Simulation summary

Compound  Symmetry  Functional  Remark  Result
MnCrV4O12  P1  PBEsol+U  signs depend on the cell's orientation  piezoelectric constant d21 -5.9 pC/N; piezoelectric constant d22 0.3 pC/N; piezoelectric constant d23 3.2 pC/N; piezoelectric constant d24 6.2 pC/N; piezoelectric constant d25 -1.8 pC/N; piezoelectric constant d26 3.7 pC/N
hexagonal Ba3Sb2P  P-62m  r2SCAN+rVV10 and r2SCAN  signs depend on the cell's orientation  piezoelectric constant d11 1.0 pC/N